a free-standing (011) film of 8 cation layers cut from monoclinic (P21/c) Hf0.5Zr0.5O2, Hf and Zr in alternate planes, with 2 H2O taken up on each face per 38 Å² cell by PBEsol on r²SCAN+rVV10 geometries (remark: not checked against measurements; sensitive to the arrangement of H) -> magnitude of the difference between its faces' vacuum levels 0.12 eV
a free-standing (100) film of 8 cation layers cut from tetragonal (P42/nmc) HfO2, indexed on a 3.6 × 3.6 × 5.2 Å cell, with 1 HCl taken up on each face per 37 Å² cell by LDA on r²SCAN+rVV10 geometries (remark: not checked against measurements; sensitive to the arrangement of H) -> magnitude of the difference between its faces' vacuum levels 0.00 eV